Simulation summary

r2SCAN ΔSCF on r2SCAN+rVV10 geometries gives a Ti atom (in C9H21O3Ti; bonded to 3 O, and to N of the surface) of the adsorbed product of the step Ti(OiPr)4 → Ti(OiPr)3* + OiPr* on bare TiN(100) surface (at a coverage of 0.86/nm²) (remark: its lab check passed, but had no case like this; not fully relaxed in its magnetic state; its calibration, in a metal, may not carry over; the product may have lower forms; less sure for a transition metal in a compound) a Ti 2p3/2 core-level binding energy relative to EF (calibrated against one experimental peak) of 454.71 eV. r2SCAN molecular dynamics gives the recoil ejection of Au from the surface of bare Au(100) (kick along the outward normal to the Au atom, which has 8 Au-Au bonds to the surface and is outermost, 1.35 nm² cell at 0 K, one trajectory after a recoil of 4.465 eV) a backward pull on the Au atom 262.35 fs into the trajectory of 0.53 eV/Å and a backward pull on the Au atom 346.35 fs into the trajectory of 0.26 eV/Å. DD-PBE0 on HSE06 geometries gives substitutional Te paired with substitutional Te in diamond cubic Si in Fd-3m (charge +1, spin 1/2, about C3v symmetry, nucleus: Te with 3 Si at 2.57 Å, part of the defect, 4.18 Å from the atom with the most spin) (remark: probably depends on the cell's size) a N↑ − N↓ in the atom's Voronoi cell of 0.015 electrons. r2SCAN+rVV10 gives a surface Zn atom (bonded to 3 O, and to Cl of the adsorbate; level with the adsorbate-free surface's top heavy atom) beside intact adsorbed MoO2Cl2 on wurtzite (B4) ZnO with a bare (10-10) surface (at a coverage of 0.75/nm²) (remark: partly dissociated, with a bond stretched by over 18%; at best metastable, as a reacted form is lower) a shortest Zn-O bond distance of 1.90 angstrom, a longest Zn–O bond of 2.15 angstrom and a Zn–Cl bond length to the adsorbate of 2.25 angstrom. harmonic transition-state theory on RPBE//rev-vdW-DF2 gives the reaction Si3H8* → SiH3SiHSiH3* + H* on Si-terminated Mo3Si(110) precovered with 3.7 PF3 per nm² (1.35 nm² cell) (remark: the layer rearranges into a higher form than its reference, and a lower one may exist; the barrier may be too high, as the path starts above the reactants' lowest state) a log10 kb (s⁻¹ per site, unit coverages) at 300 °C of 1.9. r2SCAN+rVV10 gives the reaction Ga(C2H5)2* + F* + Zn(C2H5)2(g) → Ga(C2H5)3* + ZnF(C2H5)(g) at a top Ga atom (originally bonded to 6 F) on GaF3(01-12) at its sixfold site (2.01 nm² cell) (remark: not checked against measurements; a state may be metastable) a reaction energy for uptake of the ligand of -0.07 eV. HSE06 on r2SCAN geometries predicts that an O atom (bonded to 2 In and 2 Zn; 3.59 Å from the defect) at an O vacancy (charge +2; the missing O was bonded to 3 In and 1 Zn; nearest metals In at 2.2 Å, In at 2.3 Å, Zn at 2.7 Å, In at 2.7 Å and In at 3.4 Å) in amorphous In-Zn oxide (In:Zn = 5:1) (remark: such values missed their lab check; a learned potential made the glass) has a NQCC C_Q for ¹⁷O of 1.30 MHz. r2SCAN with a full core hole gives an O atom (neighbours Ga at 1.88 Å (which has 4 O), Ga at 2.03 Å (5 O), In at 2.12 Å (5 O); 2.09 Å from the defect) at an O vacancy (charge +2; the missing O was bonded to 1 In, 1 Ga and 2 Zn; nearest metals Ga at 1.9 Å, In at 2.1 Å, Zn at 2.5 Å, Zn at 2.5 Å and In at 3.7 Å) in amorphous InGaZnO4 (cooled at 3 K/ps) (remark: such values missed their lab check; a learned potential made the glass) an O K-edge XAS onset shift vs. the same atom in the defect-free structure of -0.28 eV and an E_centroid(with defect) − E_centroid(without defect) for the same atom's O K-edge absorption of 0.05 eV.